First-principles data

Task: estimate the rev-vdW-DF2 result for WF6* + H* → WF5* + HF* on Si-terminated tetragonal WSi2(112) at a precoverage of 7.2 H/nm² (surface cell area 1.24 nm²) (remark: this method missed its lab check on clean surfaces' barriers; the layer rearranges into a higher form than its reference, and a lower one may exist; only an estimate, as no saddle converged).
Answer: activation barrier with respect to the separately adsorbed reactants 2.57 eV

Q: What does PBEsol with spin–orbit coupling + Landauer transport give for intergranular N in bcc W (Σ19 (116)[1-10] symmetric tilt boundary) (solute in interstitial positions, 1.62 per nm² of boundary area) (remark: the same calculation in r2SCAN missed its lab check on pure metals' clean boundaries; may not be converged)?
A: The solute-induced increase in specific grain boundary resistance is -0.12 fΩ m², the RA product is 1.30 fΩ m², the mean probability of electron backscattering at the interface is 51.4 % and the area-normalized Landauer conductance is 0.3954 ×10¹⁵ S/m².

Task: estimate the rev-vdW-DF2//r2SCAN+rVV10 result for the etch step (*O)3Si(OH) + HF(g) + H2O(g) → (*O)3SiF + H2O(g) + H2O(g) (HF replacing OH, with H2O as the proton's relay) on amorphous SiO2 surface with OSiMe3 and OH coverages of 2.1 and 2.1 nm⁻², respectively (initial d(Si-O) = 1.60, 1.61, 1.62, 1.65 Å at the reacting Si, 1.62 Å bond broken, cell area 1.45 nm²) (remark: not checked against measurements; one patch of a glass that a learned potential made; one site of one small amorphous model).
Answer: total binding energy of the two coadsorbed reactants relative to the free molecules and surface (negative if bound) -1.12 eV, overall reaction energy (isolated reactants to isolated products) -0.02 eV, ΔE_r for the most favorable site identified (isolated reactants → isolated products) -0.16 eV, energy of the adsorbed products relative to the separated reactants -1.12 eV and energy cost of releasing both volatile products from the surface into the gas phase 1.10 eV

Task: estimate the r2SCAN molecular dynamics result for one impact of a neutral 25 eV Ar atom on hydroxylated monoclinic HfO2(-111), 2.3 terminal and 2.3 bridging OH groups per square nanometre, after 3.1 OH-to-chlorine exchanges per square nanometre (incidence ⊥ surface, Hf 0.33 Å off the incident axis at depth 1.4 Å, O 1.66 Å off it at depth 0.9 Å, slab T = 0 K, depth from the top host atom (+ below, − above)) (remark: one trajectory, not a mean).
Answer: kinetic energy of the substrate at t = 38 fs 10.85 eV, kinetic energy of the substrate at t = 47 fs 9.32 eV, kinetic energy of the substrate at t = 56 fs 7.07 eV, kinetic energy of the substrate at t = 65 fs 5.31 eV, kinetic energy of the substrate at t = 83 fs 5.28 eV and kinetic energy of the substrate at t = 92 fs 4.54 eV

Task: estimate the ωB97M-V/SMD//B3LYP-D4 result for the third transition state in the aqueous cleavage of the Ge-N bond of GeF3-NHGe(OH)3 (a cluster model of the oxidised surface of a nitride of Ge) by HF (3 further explicit waters, etchant at 1 mol/L, associative path; at this point: 2 H transfers).
Answer: Wiberg index of the scissile Ge–N bond to the leaving group 0.61, intrinsic atomic orbital partial charge on the central germanium atom 1.88 e and partial charge on the leaving nitrogen from intrinsic atomic orbital analysis -0.91 e

Q: What does binary-encounter-Bethe (BEB) theory on G0W0 levels//ωB97X-D3(BJ) give for gaseous CF2Cl (name: chlorodifluoromethyl radical) (remark: not checked against measurements)?
A: The energy of the electron-impact ionisation cross-section maximum is 94 eV.

Q: What does harmonic transition-state theory on r2SCAN+rVV10//rev-vdW-DF2 give for Ni(CH3CH(CH2)NCHCHNCH(CH3)CH3)* → Ni* + CH3CH(CH2)NCHCHNCH(CH3)CH3* on the Al-terminated NiAl(100) surface (remark: the same calculation in rev-vdW-DF2 missed its lab check on barriers)?
A: The log10 of the forward rate constant in s⁻¹ at 200 °C is 0.7, the log10 of the forward rate constant in s⁻¹ at 300 °C is 2.8, the log10 of the forward rate constant in s⁻¹ at 400 °C is 4.3 and the base-10 logarithm of the per-site reverse rate constant in s⁻¹ at 300 °C and unit coverages is 1.9.

Task: estimate the rev-vdW-DF2 result for gaseous VC12H28O4 in the saturated vapor over solid V2(OiPr)8 (P-1 molecular crystal with 1 formula unit in the primitive unit cell) (remark: this method missed its lab check on differences between like compounds; melting and decomposition are ignored; this method overstates metal-organics' vapor pressures, on average over tenfold; this functional's sublimation energies depend on the pseudopotentials).
Answer: molar fraction at a saturation vapour pressure of 1 Torr 1

Task: estimate the DFT-r2SCAN result for InAlP2 (P-4m2) with C on 6.25% of the In sites (6.8×10²⁰ cm⁻³) (ordered alloy, periodic array of neutral dopants, at the undoped r2SCAN lattice, site symmetry m, no spin-orbit coupling) (remark: not checked against measurements; another form is close in energy, and other methods may prefer it).
Answer: calculated second-lowest majority-spin in-gap impurity band, mean energy above the VBM 1.85 eV, calculated onset of the second-lowest majority-spin impurity band in the band gap above the VBM 1.63 eV, calculated top of the second-lowest in-gap impurity band (majority spin) vs. VBM 1.94 eV, filling of the second-lowest spin-majority impurity band within the gap 0.0 %, C projection of the second majority-spin impurity band up from the bottom of the gap 12 % and neighbor-atom character around C of the second-lowest in-gap impurity band in the majority-spin channel 26 %

Q: What does HSE06 ΔSCF on r2SCAN geometries give for an O atom (of a hydroxyl; neighbours In at 2.15 Å (which has 5 O), In at 2.17 Å (5 O); H at 0.974 Å; 0.97 Å from the defect) at interstitial H (charge -1; as a hydroxyl; nearest metals In at 2.6 Å, In at 2.7 Å, In at 2.9 Å, In at 3.2 Å and In at 3.2 Å) in amorphous In2O3 (remark: a learned potential made the glass; metals trap two of the electrons, and in HSE06 such forms are almost never as stable as charge +1; includes a lasting rearrangement of the glass; without the cell's charged background, about 0.2 eV higher per unit of positive charge)?
A: The ΔBE(O 1s) relative to the O mean in the defect-free film is 1.08 eV.

Task: estimate the r2SCAN-D4/SMD//B3LYP-D4 result for aqueous H3PO4 cleavage of the Si-O bond of Si(CH3)2-O in the ring cluster Si(CH3)2O(SiH2O) (model of a low-k organosilicate dielectric) (with 3 extra explicit water molecules and 1 M etchant, via an associative route other than the lowest route identified) (remark: this method missed its lab check).
Answer: Gibbs free energy of activation ΔG‡ at 25 °C for the greatest climb from the reactants or any previously reached minimum 49.4 kJ mol⁻¹

Task: estimate the harmonic transition-state theory on optB88-vdW//rev-vdW-DF2 result for the reaction Mo(CH2CHCH2)Cp(CO)2* → Mo(cyclo[CCHCHCHCH])(CH2CHCH2)(CO)2* + H* on Mo(321) precovered with 1.8 (Cp) per nm² (surface cell area 1.67 nm²) (remark: the same calculation in rev-vdW-DF2 missed its lab check on clean surfaces' barriers; may be too fast, as any rise to the separated fragments isn't counted).
Answer: log10 of the reactive sticking coefficient at 300 °C, neglecting site blocking by the layer 0.0

Task: estimate the HSE06 on r2SCAN geometries result for an O atom (bonded to 1 In and 2 Zn; 3.26 Å from the defect) at an O vacancy holding one H (charge +1; as H on metal; the missing O was bonded to 1 Ga and 2 Zn; nearest metals Ga at 1.8 Å, Zn at 1.9 Å, Zn at 2.1 Å, Zn at 2.9 Å and Ga at 3.3 Å) in a-InGaZnO (In:Ga:Zn = 2:1:3) (remark: such values missed their lab check; a learned potential made the glass).
Answer: ¹⁷O QCC (C_Q) 5.87 MHz

Task: estimate the ωB97M-V/SMD//B3LYP-D4 result for the first intermediate in the aqueous cleavage of the Sn-O bond of Sn(OH)3-OSn(OH)3 (a cluster model of SnO2) by H2O2 (keeping its O-O bond) (3 further explicit waters, etchant at 1 mol/L, a path on which the metal first binds the new group; at this point: with the bond whole and a new group other than water on the metal).
Answer: Wiberg index of the scissile Sn–O bond to the leaving group 0.38

Q: What does DFT-HSE06 give for interstitial hydrogen near the interface between HfO2 and Ge(001) (2.3 Å inside the Ge at interface 2, the lower (001) face against HfO2, bonds to 2 Ge in the +1 charge state and to 1 Ge in the -1 charge state) (remark: one site in one model; its depth differs with its charge; this method missed its lab check)?
A: The spacing of the (q/q−1) and (q+1/q) charge transition levels, U_eff = ε(q/q−1) − ε(q+1/q), at q = 0 is -1.36 eV.

Task: estimate the PBE0-D3(BJ)/SMD//B3LYP-D4 result for the aqueous cleavage of the Ge-O bond of Ge(OH)-OGeOH (a cluster model of GeO) by HF2⁻ (3 further explicit waters, etchant at 1 mol/L, an alternative to the lowest path found, associative path) (remark: this method missed its lab check; rough, as a constrained structure stands in for a saddle).
Answer: Gibbs free energy of activation ΔG‡ at 25 °C for the greatest climb from the reactants or any previously reached minimum 64.2 kJ mol⁻¹